- hexagonal KIrO2 (potassium iridium oxide) (P6_3/mmc, no. 194): PBEsol Debye temperature ΘD from the average sound velocity 423.2 K
- NiW3B4 (Cm), +1.8% shear strain between [100] and [010]: HISS theoretical energy gap 0.00 eV
- orthorhombic Sr3SSe2 (Immm, no. 71): HSE06 theoretical smallest direct gap 3.628 eV
- orthorhombic Sr2MgSb2 (strontium magnesium antimonide) (Cmc2_1, no. 36), -1.6% uniaxial strain along [001]: HSE06 theoretical energy gap 1.34 eV
- orthorhombic CaPtPb2O6 (calcium platinum lead oxide) (Cmmm, no. 65): r2SCAN theoretical energy gap 0.00 eV
- full-Heusler HfPd2In: HSE06 bulk modulus 155 GPa
- tetragonal AgZnSbO4 (I-4, no. 82): MACE-MPA-0 (machine-learned potential) bulk modulus 48 GPa
- monoclinic Rb2Li2ThO4 (rubidium lithium thorium oxide) (C2/m, no. 12): r2SCAN+D4 lowest optical phonon frequency at Γ (imaginary shown as negative) 52.24 cm^-1, mean high-frequency relative permittivity 3.088, direction-averaged n(0) 1.757
- LiHg2TlSe4 (I-42m): r2SCAN hole eff. mass (directional harmonic avg.) 0.164 mₑ, ω_max(Γ) of the simulation cell 334.1 cm^-1
- tetragonal B4P2BiSb (P-4m2, no. 115): MS0 hole eff. mass (directional harmonic avg.) 0.246 mₑ
- ZnPbTe2 (P-4m2): TM volume per atom 36.0 Å^3/atom
- orthorhombic intermetallic AlTiZnGa (Pmmm, no. 47): PET-MAD-S 1.6 (machine-learned potential) (remark: without LO-TO splitting) highest Γ-point phonon frequency 334 cm^-1
- monoclinic W4S5Se3 (Pm, no. 6): optB88-vdW (remark: doubtful: it includes the strain energy of another functional's geometry) ΔHf -0.74 eV atom⁻¹
- tetragonal BeCd4Se5 (beryllium cadmium selenide) (I-4, no. 82): PBEsol C13 48.47 GPa, C33 74.41 GPa, C44 27.73 GPa, νH 0.342, longitudinal wave speed cL in a polycrystal 3.853 km/s, transverse wave speed cT in a polycrystalline solid 1.890 km/s
- K3Cu3P2 (R-3m), at 1 GPa: r2SCAN (remark: without LO-TO splitting) highest Γ-point phonon frequency 379 cm^-1
- rhombohedral Ge2MnSe4 (R-3m, no. 166), at 1 GPa: HSE12s largest atomic spin magnetic moment 4.381 Bohr magnetons
- orthorhombic intermetallic CoPtCu (Imm2, no. 44): PET-OMat-S (machine-learned potential) volume per atom 13.0 Å^3/atom
- GaGeTe (C2/m): r2SCAN+rVV10 volume per atom 27.7 Å^3/atom
- tetragonal ZrGaSe (zirconium gallium selenide) (P4/nmm, no. 129): r2SCAN density of states N(E) averaged over approximately EF ± 0.2 eV 0.475 states/eV per atom, Drude ħω_p (rms average over x, y and z) 4.513 eV, in-plane Drude plasma frequency 5.407 eV, free-carrier plasma energy in the c direction 1.624 eV, mean ρ0 × λ over crystal directions 15.92 10⁻¹⁶ Ω m², basal-plane ρλ 11.84 10⁻¹⁶ Ω m²
- Te2Se (R3m), +1.2% biaxial strain in the (0001) plane: HSE06+D3(BJ) theoretical energy gap 0.63 eV
- rhombohedral Hg3S2Se (R3m, no. 160): r2SCAN (remark: without LO-TO splitting) highest Γ-point phonon frequency 268 cm^-1
- tetragonal Al5P4As (I-4m2, no. 119), -3.6% uniaxial strain along [100], other dimensions held: MS-B86bl energy difference ΔE with respect to the unstrained lattice 14.40 meV atom⁻¹, σ_uniaxial (tensile > 0) -6.117 GPa
- platinum, +1% uniaxial strain along [001]: WC basal-plane ρλ 3.449 10⁻¹⁶ Ω m², bulk resistivity × MFP, c direction 3.512 10⁻¹⁶ Ω m², energy difference ΔE with respect to the unstrained lattice 0.924 meV atom⁻¹, σ_uniaxial (tensile > 0) 1.384 GPa
- cubic intermetallic ScCo2Pb (Fm-3m, no. 225): r2SCAN bulk modulus 104 GPa